Calculated properties

HSE06 run on MgO, Ga-on-Mg substitution next to a Li-on-Mg substitution, charge -1, spin 1/2, about C2v symmetry, nucleus: O with 1 Ga at 2.03 Å, 4 Mg at 2.07 to 2.10 Å and 1 Li at 2.21 Å, 2.03 Å from the atom with the most spin, mean of 2 alike (remark: this charge is never the stable one) finished: Fermi contact hyperfine coupling a_iso of ¹⁷O = -106 MHz, anisotropic ¹⁷O hyperfine coupling constant b (A∥ = a + 2b) = -10.1 MHz, ¹⁷O NQCC = -2.18 MHz, EFG asymmetry parameter η = 0.45, net unpaired spin inside the atomic Voronoi polyhedron = 0.066 electrons, net s-electron spin within the atom's projector augmented-wave sphere = 0.011 electrons
RPBE on rescaled r2SCAN geometries run on Ti2N in P42/mnm, Br trapped at a vacancy of N, Br next to 6 Ti, including the vacancy's formation, Br taken from Br2 gas, removed N referred to the pure element (remark: not checked against measurements) finished: energy of solution ΔE_sol (ZPE not included) = 6.20 eV, dissolution energy with r2SCAN zero-point correction = 6.24 eV
DD-PBE0 on HSE06 geometries run on GaN, Sc-on-Ga substitution next to the N self-interstitial, charge +2, spin 1/2, about Cs symmetry, nucleus: Ga with 4 N at 1.94 to 1.96 Å, 3.57 Å from the atom with the most spin finished: C_Q(⁶⁹Ga) = -4.89 MHz, net unpaired spin inside the atomic Voronoi polyhedron = -0.001 electrons
r2SCAN+rVV10//rev-vdW-DF2 run on the reaction TiI* → Ti* + I* on Al-terminated Al3Ti(110) precovered with 5.7 Al(CH3) per nm², 1.4 nm² cell (remark: this method puts whole depositions too far uphill; the layer rearranges into a lower form than its reference; the layer has a lower arrangement that the search missed; the search may have missed a lower arrangement of the layer) finished: Δ_rE for separately adsorbed species = 0.21 eV
ωB97M-V//ωB97X-D3(BJ) run on gas-phase reaction GaFI₂ + HI → GaI₃ + HF finished: Eckart-barrier tunneling enhancement factor at the highest saddle point at 100 °C = 1, Eckart-barrier tunneling enhancement factor at the highest saddle point at 200 °C = 1, Eckart-barrier tunneling enhancement factor at the highest saddle point at 300 °C = 1, Eckart-barrier tunneling enhancement factor at the highest saddle point at 400 °C = 1
r2SCAN run on amorphous 2:1:3 indium-gallium-zinc oxide, O atom (bonded to 4 Zn; 2.96 Å from the defect) at interstitial H (charge -1; as H on metal; nearest metals Zn at 1.7 Å, Zn at 1.8 Å, Zn at 1.9 Å, Ga at 3.5 Å and In at 3.5 Å) (remark: not checked against measurements; a learned potential made the glass; usually not the lowest form at this charge; includes a lasting rearrangement of the glass; without the cell's charged background, about 0.2 eV higher per unit of positive charge; with the core hole its sign may differ) finished: initial-state O 1s core-level binding energy shift relative to the O average in the defect-free film = 0.15 eV, change in the atom's initial-state O 1s binding energy on introducing the defect = 0.21 eV
PBEsol run on 3-atom Zn cluster on the Al(111) surface, lowest form found, unreacted with the surface (remark: the same calculation in r2SCAN+rVV10 missed its lab check) finished: energy per atom to break the cluster up completely into isolated adatoms on the surface = 0.26 eV, reaction energy for cluster(N) → cluster(N−1) + isolated adatom, all adsorbed = 0.48 eV, formation energy per atom relative to the bulk metal = 0.36 eV, cohesive energy per atom of the adsorbed cluster, including its bonding to the surface, vs. free atoms (positive = bound) = 1.22 eV
r2SCAN run on amorphous GaZnO_x (Ga/Zn = 5/1), O atom (bonded to 2 Ga and 1 Zn; 2.66 Å from the defect) at an O vacancy (charge 0; the missing O was bonded to 2 Ga and 1 Zn; nearest metals Ga at 1.2 Å, Ga at 1.6 Å, Zn at 2.5 Å, Ga at 3.1 Å and Ga at 3.3 Å) (remark: such values missed their lab check; a learned potential made the glass) finished: electric quadrupole coupling constant C_Q of the O-17 nucleus = -2.82 MHz, EFG asymmetry parameter η = 0.87
HSE06 on r2SCAN geometries run on amorphous 2:1:1 indium-gallium-zinc oxide, O atom (bonded to 2 In, 1 Ga and 1 Zn; 3.96 Å from the defect) at interstitial H (charge +1; as a hydroxyl; nearest metals Zn at 2.5 Å, In at 2.6 Å, Zn at 2.7 Å, Ga at 2.9 Å and Zn at 2.9 Å) (remark: such values missed their lab check; a learned potential made the glass; includes a lasting rearrangement of the glass) finished: electric quadrupole coupling constant C_Q of the O-17 nucleus = -3.58 MHz
rev-vdW-DF2 run on hydroxylated (101) face of α-cristobalite SiO₂ with 4.9 OH nm⁻² present as single silanols, band of the Si-O stretch of O bonded to Mg and Si (one mode per cell) at the reacting site after the step Mg-O-H* + Hf(NMe2)4 → Mg-O-Hf(NMe2)3* + HNMe2 (earlier: MgCp2 binds at O-H and loses Cp as CpH, then H2O replaces the grafted group's Cp with OH, releasing CpH), 1.6 nm² cell (remark: not checked against measurements; the product may have lower forms) finished: infrared intensity I_⊥ (per cell, field perpendicular to the surface plane) = 210 km/mol
r2SCAN run on amorphous 2:1:2 indium-gallium-zinc oxide, Zn atom (bonded to 4 O; 3.81 Å from the defect) at an O vacancy holding one H (charge +1; as H on metal; the missing O was bonded to 1 In, 1 Ga and 1 Zn; nearest metals Ga at 1.9 Å, Zn at 2.2 Å, Zn at 2.7 Å, In at 3.0 Å and Ga at 3.7 Å) (remark: not checked against measurements; a learned potential made the glass; without the cell's charged background, about 0.2 eV higher per unit of positive charge; with the core hole its sign may differ) finished: initial-state Zn 1s core-level binding energy shift relative to the Zn average in the defect-free film = -0.05 eV, change in the atom's initial-state Zn 1s binding energy on introducing the defect = 0.06 eV
PBEsol ΔSCF on r2SCAN+rVV10 geometries run on bare (10-10) face of AlN, C atom (in C6H18HfN3; bonded to 3 H and N; C-N 1.48 Å; one of 5 alike) of the adsorbed product of the step Hf(NMe2)4 → Hf(NMe2)3* + NMe2*, coverage 1.08 per nm² (remark: not checked against measurements; the product may have lower forms) finished: C 1s core-level shift (CLS) vs. C bonded to 3 H and N in gas-phase TDMAH, averaged over 8 such atoms = -0.12 eV
LAK ΔSCF on r2SCAN geometries run on amorphous Al2O3 between W(110) electrodes with 6.2 more O per nm², W atom (bonded to 2 O at 2.02 to 2.10 Å and 7 W at 2.67 to 3.20 Å; bonded to the added O; in the electrode's outer plane) at interstitial O (1.3 Å outside the electrode's outer plane) in a stack (remark: atoms' shifts narrowly missed their lab check; one small model of the interface; the stack has a lower, rebuilt form) finished: W 4f binding energy shift with respect to the same atom without the defect = 0.60 eV
HISS run on threefold-coordinated Si atom bonded to two Si and one O, close to the HfSiO₄/Si(001) interface, 0.6 Å into the Si from interface 2, the lower (001) face of Si against HfSiO4, total charge 0, reaction: Si• + HCl → Si-Cl + H (remark: one path at one site in one model; the released atom ends up bonded, not free; an end point may not be fully relaxed; the path dips below its end; not checked against measurements) finished: reaction energy, ΔE = -0.24 eV
TASK on r2SCAN geometries run on Pb-doped GaSb (F-43m, 5.5×10²⁰ cm⁻³, 3.12% of Ga sites substituted), periodic array of neutral dopants, at the undoped r2SCAN+rVV10 lattice, no spin-orbit coupling (remark: not checked against measurements; its carriers are neither clearly free nor bound) finished: E_c(L) − E_CBM in the undoped host = 0.225 eV, conduction valley shift (E_L − E_c)_doped − (E_L − E_c)_undoped = -0.025 eV, energy of the conduction-band valley 0.81 of the way from the zone centre to X in the undoped crystal, measured from the conduction-band edge = 0.684 eV, dopant-induced change in the offset from the band edge of the conduction valley at 0.81 of the Γ–X line = -0.002 eV
DD-r2SCAN run on C-type Y₂O₃, Sc-on-Y substitution, on the Y site with 6 O neighbours at a mean 2.28 Å, net spin 1 μB at charge +1 and 0 μB at charge 0 finished: mass-weighted structural difference ΔQ = (Σ m_i ΔR_i²)^½ between charge states +1 and 0 = 2.82 amu^½ Å, maximum ionic displacement between the +1 and 0 charge states = 0.20 Å
HISS run on m-ZrO₂, C-on-O substitution, on the O site with 3 Zr neighbours at a mean 2.09 Å, net spin 1 μB at charge +5 and 0 μB at charge +4, in a metastable form at charge +4 (remark: it has rearranged away from the named sites; one charge is never the lowest (negative U); this method missed its lab check) finished: (5+/4+) CTL above the VBM = 3.22 eV, (5+/4+) CTL below the CBM = 2.91 eV
DD-PBE0 on HSE06 geometries run on ferroelectric orthorhombic HfO₂, Al-on-Hf substitution next to a Si-on-Hf substitution, charge 0, spin 1/2, about C1 symmetry, nucleus: Hf with 7 O at 2.04 to 2.25 Å, 2.25 Å from the atom with the most spin (remark: a lower, rearranged state exists; the electron may be partly the host's own) finished: net unpaired spin inside the atomic Voronoi polyhedron = -0.007 electrons
PW6B95-D3(BJ)//ωB97X-D3(BJ) run on prereaction complex for the ligand exchange GaH₂F(g) + BH₃(g) → GaH₃(g) + BH₂F(g), singlet (remark: not checked against measurements) finished: enthalpy minus the summed enthalpies of the isolated reactants, all at 298 K = -131.2 kJ/mol
r2SCAN run on interstitial O near the interface of SiO2 on 4H-SiC(11-20), 3.5 Å into the amorphous SiO2 from interface 1, bonded to 1 O + 1 Si at charge +1, bonded to 2 Si at charge -2, Fermi level at the VBM of 4H-SiC, against O2 molecules (remark: one site in one model; the defect moves or rebonds away from this site; not checked against measurements) finished: formation energy of the -1 charge state = 2.53 eV
LAK on r2SCAN geometries run on amorphous InGaO_x (In/Ga = 1/5), Ga atom (bonded to 4 O at 1.82 to 1.90 Å) (the 2nd highest in coupling of 3 such), defect-free, quenched sample 8 (remark: such values missed their lab check; a learned potential made the glass) finished: ⁷¹Ga NMR quadrupolar coupling parameter C_Q = 20.0 MHz
ωB97M-V/SMD//B3LYP-D4 run on Int-1 of aqueous Sc–O bond breaking in the Sc₂O₃ model cluster Sc(OH)₂(H₂O)–OSc(OH)₂(H₂O) by H₂O₂ (no O–O cleavage), 3 further explicit waters, etchant at 1 mol/L, a path on which the metal first binds the new group; at this point: with the bond whole and a new group other than water on the metal finished: Wiberg bond order (WBO) of the scandium–oxygen bond to the leaving group = 0.46, net atomic charge of the scandium centre from intrinsic atomic orbitals = 1.32 e, IAO atomic charge on the departing O atom = -0.82 e
r2SCAN run on amorphous GaZnO_x (Ga/Zn = 1/1), O atom (bonded to 1 Ga and 3 Zn; 2.92 Å from the defect) at an O vacancy holding one H (charge -1; as H on metal; the missing O was bonded to 1 Ga and 3 Zn; nearest metals Ga at 1.8 Å, Zn at 2.6 Å, Zn at 2.6 Å, Zn at 2.7 Å and Ga at 2.8 Å) (remark: not checked against measurements; a learned potential made the glass; metals trap two of the electrons; includes a lasting rearrangement of the glass; without the cell's charged background, about 0.2 eV higher per unit of positive charge; with the core hole its sign may differ) finished: initial-state O 1s core-level binding energy shift relative to the O average in the defect-free film = 0.72 eV, change in the atom's initial-state O 1s binding energy on introducing the defect = -0.21 eV
DD-r2SCAN run on sphalerite (ZnS), Ni-on-Zn substitution, net spin 2 μB at charge 0 and 1 μB at charge -1 (remark: such barriers missed their lab check, and real ones can be far lower) finished: ΔE_b for electron capture, q = 0 (classical, from potential energy curves along the configuration coordinate) = 0.85 eV, Marcus barrier height for electron trapping at the defect with charge 0 = 0.76 eV
PBE0-D3(BJ)//ωB97X-D3(BJ) run on gas-phase ligand-exchange reaction MoH₃Cl₂ + SiH₄ → MoH₄Cl + SiH₃Cl (remark: not checked against measurements) finished: H(products) − H(reactants) at 298 K = 68.6 kJ/mol
RPBE//r2SCAN+rVV10 run on (100) surface of LiF, ligand transfer F* + SiH4 → H* + SiH3F, which hands H to a top Li atom (originally bonded to 5 F), 1.18 nm² cell (remark: r2SCAN+rVV10 missed its lab check on barriers; no saddle was found; the product has a lower form) finished: barrier height measured from the adsorbed state = 2.82 eV, max_(i<j) (E_j − E_i) along the reaction path, including desorption = 2.94 eV
r2SCAN+rVV10 run on ferroelectric o-phase (Pca21) ZrO₂ (001) layer between two grounded W (110) contacts, 8 cation planes thick, bcc W strained to fit the film, abrupt single-domain model, polarization counted from cubic fluorite, with 1/2 O added and 1/2 H added for each outermost cation at its top interface, polarized toward the top interface, planes counted from the interface that the polarization points away from (remark: not checked against measurements) finished: out-of-plane polar cation–anion displacement in cation layer 2 = 0.26 Å, out-of-plane polar cation–anion displacement in cation layer 3 = 0.27 Å, out-of-plane polar cation–anion displacement in cation layer 4 = 0.28 Å, out-of-plane polar cation–anion displacement in cation layer 5 = 0.28 Å, out-of-plane polar cation–anion displacement in cation layer 6 = 0.28 Å, out-of-plane polar cation–anion displacement in cation layer 7 = 0.28 Å
rev-vdW-DF2 run on CH₃CH₂OH(ads) → CH₃CHOH(ads) + H(ads) on Mo(110) at an I precoverage of 5.3 nm⁻², 1.12 nm² cell (remark: the barrier may be too high, as the path starts above the reactants' lowest state) finished: length of the breaking C-H bond in the transition state = 1.69 Å, absolute value of the transition-state imaginary frequency, frozen slab = 775 cm^-1, Bader charge on the adsorbate in the transition state (net) = -0.33 e, zero-point vibrational energy correction to the forward reaction barrier = -0.25 eV
ωB97X-D3(BJ) run on gas-phase protolysis Rh(EtCp)(chd) + HCl → Rh(chd)Cl + EtCpH, EtCpH: 1-ethylcyclopentadiene, chd: 1,3-cyclohexadiene finished: entropy change of the reaction at 298 K and 1 bar = 55.3 J/(mol K), zero-point energy correction to the reaction enthalpy = 8.0 kJ/mol
TASK run on O vacancy near the interface of amorphous HfO₂ on single-layer WSe₂, 4.6 Å into the amorphous HfO2 from interface 1, at a site bonded to 4 Hf (remark: one site in one model; one charge is only metastable; a lower structure may be missing; the same calculation in HSE06 missed its lab check) finished: defect level (+2/+1) above the valence band edge of monolayer WSe₂ = 2.09 eV, defect level (+2/0) above the valence band edge of monolayer WSe₂ = 1.85 eV
PBEsol on rescaled r2SCAN geometries run on NbAs in I4₁md, No. 109, freestanding 0.69 nm (100) film, 4 atomic layers, with 2.4 F atoms/nm² adsorbed in an ordered layer on the top face (remark: a slightly lower magnetic state may exist) finished: Fermi-level DOS normalized per conductor atom = 0.737 states/(eV atom)
PBEsol on HSE06 geometries run on GaAs, O-on-As substitution next to a Te-on-As substitution, charge +1, spin 1/2, about C1 symmetry, nucleus: As with 4 Ga at 2.42 to 2.46 Å, 2.46 Å from the atom with the most spin (remark: this charge is never the stable one) finished: arsenic-75 quadrupolar coupling constant C_Q = -19.8 MHz, net unpaired spin inside the atomic Voronoi polyhedron = 0.047 electrons